the gas-phase dissociative ionization e⁻ + InMeF → InMe + F⁺ + 2 e⁻ | B2GP-PLYP-D3(BJ)//ωB97X-D3(BJ) (remark: not checked against measurements) | thermochemical threshold energy at 0 K: 20.97 eV
initially clean Ge(100)-p(2×2) with buckled dimers after adsorption of 6.3 HBr molecules per nm², removal of one surface atom as GeBr4(g), 1.28 nm² surface cell | rev-vdW-DF2//r2SCAN+rVV10 (remark: not checked against measurements; a rebuilt layer, which a real surface needn't reach; an upper bound) | removal energy (at the easiest site found, with any ligands taken from the surface): 3.31 eV
interstitial H in amorphous In-Ga-Zn oxide (In:Ga:Zn = 3:2:1), mean over sites | r2SCAN (remark: a learned potential made the glass; not checked against measurements; the RPA puts such levels lower in energy; some of its traps are shallow in r2SCAN, and may ionise in a larger cell) | transition level below conduction band (+1/-1): -0.96 eV | transition level below conduction band (+1/-1, after any downhill hop at each charge): -0.97 eV
a 3-atom Ni cluster on bare monoclinic HfO2(-111), lowest form found, unreacted with the surface | r2SCAN+rVV10 (remark: this method missed its lab check) | energy per atom relative to the bulk metal: 1.78 eV | binding energy per atom against free atoms (positive if bound): 3.06 eV
hydrogen at the coincidence-lattice interface between Ru(0001) and the Ta-terminated (0001) face of WC-type TaN, energetically preferred interstitial site, solute coverage of one atom per 1.01 nm², surface unit cells matched 16:13, relative rotation 13.9°, 2.2% and 2.2% strain on TaN | r2SCAN (remark: not checked against measurements; an idealized interface, with no sites tried inside the TaN) | segregation energy from an interstitial site in bulk Ru (negative if bound): -0.55 eV
β-Si3N4(0001) with 6.0 NH2 and 6.0 NH per nm², band of the symmetric N-H stretch of weakly hydrogen-bonded NH2 bonded to Si (2 modes per cell) at the reacting site before the step N-H* + SiH3(NiPr2) → N-SiH3* + HNiPr2, 1.5 nm² cell | r2SCAN+rVV10 (remark: not checked against measurements) | infrared intensity (per cell, field normal to the surface): 0.0 km/mol
cyclo[CH(SiI$_2$)CHCHCHCH]* → cyclo[CH(SiI)CHCHCHCH]* + I* on the Si-terminated (10$\bar{1}$2) surface of NbSi$_2$ | optB88-vdW//rev-vdW-DF2 (remark: the same calculation in rev-vdW-DF2 missed its lab check; a bond is so stretched that an adsorbate may be little more than its pieces) | activation barrier from the adsorbed reactant: 0.15 eV
amorphous In-Ga-Zn oxide (In:Ga:Zn = 2:2:1), O atom (bonded to 1 In, 2 Ga and 1 Zn; 3.29 Å from the defect) at interstitial H (charge -1; as a hydroxyl; nearest metals Ga at 2.6 Å, In at 2.6 Å, Ga at 2.6 Å, In at 2.7 Å and Ga at 3.1 Å) | r2SCAN (remark: not checked against measurements; a learned potential made the glass; it may ionize in a larger cell; metals trap two of the electrons, and in HSE06 such forms are almost never as stable as charge +1; without the cell's charged background, about 0.2 eV higher per unit of positive charge; with the core hole its sign may differ) | initial-state O 1s binding-energy shift (relative to its element's mean in the defect-free film): 0.43 eV | initial-state O 1s binding-energy shift (relative to the same atom without the defect): 0.35 eV
PtSbSr (P$\bar{6}$m2), relaxed using the r2SCAN functional | r2SCAN (remark: without dispersion, so weakly bound layers or chains may lie too far apart) | mean Fermi velocity: 7.66 ×10⁵ m/s
gas-phase reaction Sn(tBu)4 → SnH(tBu)3 + Me2C=CH2 | PBE0-D3(BJ) (remark: not checked against measurements) | reaction enthalpy at 298 K: 82.2 kJ/mol | reaction entropy at 298 K and 1 bar: 209 J/(mol K)
RuSb (Pnma), r2SCAN-relaxed structure, b < a < c | r2SCAN | ballistic conductance per area (across the (001) plane): 0.554 ×10¹⁵ S/m² | ballistic conductance per area (across the (100) plane): 0.537 ×10¹⁵ S/m² | ballistic conductance per area (across the (010) plane): 0.693 ×10¹⁵ S/m² | ballistic conductance per area (across the (110) plane): 0.681 ×10¹⁵ S/m² | ballistic conductance per area (across the (101) plane): 0.515 ×10¹⁵ S/m² | ballistic conductance per area (across the (011) plane): 0.700 ×10¹⁵ S/m²
H at the Σ3 (112)[1-10] symmetric tilt grain boundary in fcc Cu, interstitial, 1.6 solute atoms per nm² | r2SCAN + Landauer transport (remark: this method missed its lab check on pure metals' clean boundaries; may not be converged) | specific resistance added to the clean boundary's: 0.043 fΩ m² | specific resistance: 0.148 fΩ m² | mean electron reflection probability: 14.3 % | Landauer conductance per area: 0.9657 ×10¹⁵ S/m²
Ge (Fd-3m) doped with 0.781 at.% substitutional Bi (3.4×10²⁰ cm⁻³), periodically doped with neutral impurities, r2SCAN cell parameters from before doping, excluding SOC, CB edge read at the L point | LAK on r2SCAN geometries (remark: not checked against measurements) | shift on doping of the lowest level into which the conduction band edge splits: -0.178 eV | spectral weight of the lowest level into which the conduction band edge splits: 19 % | shift on doping of the second-lowest level into which the conduction band edge splits: -0.019 eV | spectral weight of the second-lowest level into which the conduction band edge splits: 76 %
InGaZnO4 (P2/m), Li on Zn's site next to Si on Ga's site, Ga and Zn ordered in rows, charge +1, spin 1/2, about C1 symmetry, nucleus: Ga with 5 O at 1.87 to 2.08 Å, 1.92 Å from the atom with the most spin | DD-PBE0 on HSE06 geometries (remark: the isotropic part lacks core polarization) | isotropic ⁶⁹Ga hyperfine coupling a: -81.5 MHz | axial ⁶⁹Ga hyperfine coupling b (A∥ = a + 2b): -1.07 MHz
tetragonal P42/nmc ZrO$_2$ with Ge substituting 6.25% of the cations, in-plane lattice fixed to the polar phase's (111) plane at -2% biaxial strain, most stable orientation of this phase, one Zr$_{30}$Ge$_2$O$_{64}$ special quasirandom structure | LDA (remark: not checked against measurements) | calculated band gap (counting any defect levels): 4.1 eV
interstitial O in amorphous In-Ga oxide (In:Ga = 1:2), at a site where it rests at charge 0 as a peroxide ion, with O bonded to Ga at 1.91 Å, Ga at 1.94 Å, and O bonded to Ga at 1.99 Å, Ga at 2.03 Å | DD-PBE0 (remark: a learned potential made the glass; not checked against measurements, and a related check on crystals missed; a single hole may be bound too weakly; one site in one model) | transition level below conduction band (0/-1): 0.96 eV | transition level below conduction band (-1/-2): 1.92 eV | transition level above valence band (0/-1): 3.04 eV | transition level above valence band (-1/-2): 2.08 eV